Simulation summary

Task: estimate the HSE06 on r2SCAN+rVV10 geometries result for the noncentrosymmetric orthorhombic Pca2₁ polymorph of HfO$_{2}$ (lattice-matched to the polar phase's (111) plane under -1% biaxial strain, in its own preferred orientation by energy) (remark: not checked against measurements).
Answer: energy relative to the polar orthorhombic Pca2_1 film 0.0 meV per formula unit

Task: estimate the PBEsol result for antipolar orthorhombic (Pbca) Hf$_{0.5}$Zr$_{0.5}$O$_{2}$ doped with 6.25 cat.% Gd, charge-compensated by oxygen vacancies on 1.56% of the O sites (in-plane lattice fixed to the polar phase's (111) plane at +1% biaxial strain, most stable orientation of this phase, one Hf$_{15}$Zr$_{15}$Gd$_{2}$O$_{63}$ special quasirandom structure) (remark: not checked against measurements).
Answer: energy relative to the polar orthorhombic Pca2_1 film -9.0 meV per formula unit